DFT results

r2SCAN+rVV10 run on CrZr6I12 [R-3] finished: calculated E_g^dir (with SOC) = 1.08 eV
r2SCAN+rVV10 run on Rb₂ScGaI₆ [R3̄] finished: calculated E_g^dir (with SOC) = 2.06 eV
r2SCAN+rVV10 run on SiSb₂ [Pbam] finished: calculated E_g^dir (with SOC) = 0.70 eV
DFT (r2SCAN) run on ZnPtO₃ [R3̄] finished: calculated E_g^dir (with SOC) = 2.15 eV
DFT (r2SCAN) run on ordered LiTiPtGa₀.₅Al₀.₅ [P4̄m2] finished: calculated E_g^dir (with SOC) = 1.40 eV
r2SCAN+rVV10 run on ordered Cs₁.₅Na₀.₅HgCl₄ [P3̄m1] finished: calculated E_g^dir (with SOC) = 3.25 eV
r2SCAN+rVV10 run on KPbInCl₄ [I4mm] finished: calculated E_g^dir (with SOC) = 2.37 eV
DFT (r2SCAN) run on KTa₃O₆(TeO₃)₂ [Pbcm] finished: calculated E_g^dir (with SOC) = 3.51 eV
r2SCAN+rVV10 run on K₂PbHgI₆ [P1] finished: calculated E_g^dir (with SOC) = 1.85 eV
DFT (r2SCAN) run on Ag3PtF7 [Cm] finished: calculated E_g^dir (with SOC) = 1.58 eV
r2SCAN+rVV10 run on ZnSb₂O₃Cl₂ [Pnma] finished: calculated E_g^dir (with SOC) = 4.23 eV
DFT (r2SCAN) run on LiGeTaO₅ [C2/c] finished: calculated E_g^dir (with SOC) = 4.31 eV
r2SCAN+rVV10 run on orthorhombic Cs₂CdI₄ [Pnma] finished: calculated E_g^dir (with SOC) = 3.15 eV
r2SCAN+rVV10 run on BiSnS₂Cl [C2/m] finished: calculated E_g^dir (with SOC) = 0.59 eV
r2SCAN+rVV10 run on Ca₂SnTe₄ [Pnma] finished: calculated E_g^dir (with SOC) = 0.97 eV
r2SCAN+rVV10 run on ordered BaTe₀.₅S₀.₅ [R3m] finished: calculated E_g^dir (with SOC) = 2.10 eV
r2SCAN+rVV10 run on BaAgInTe₃ [P2₁/m] finished: calculated E_g^dir (with SOC) = 0.55 eV
DFT (r2SCAN) run on LiTaF₆ [R3̄] finished: calculated E_g^dir (with SOC) = 7.03 eV
r2SCAN+rVV10 run on Sr3CaN2I2 [Cm] finished: calculated E_g^dir (with SOC) = 2.29 eV
r2SCAN+rVV10 run on RbNaPtCl₆ [P312] finished: calculated E_g^dir (with SOC) = 2.35 eV
r2SCAN+rVV10 run on MgPtCl₆ [C2/m] finished: calculated E_g^dir (with SOC) = 1.55 eV
r2SCAN+rVV10 run on Pb6LaO7Br [Cmcm] finished: calculated E_g^dir (with SOC) = 2.30 eV
r2SCAN+rVV10 run on K₂SeI₂Br₄ [I4/m] finished: calculated E_g^dir (with SOC) = 1.78 eV
DFT (r2SCAN) run on Ca₂AuO₂Cl [R3̄m] finished: calculated E_g^dir (with SOC) = 3.06 eV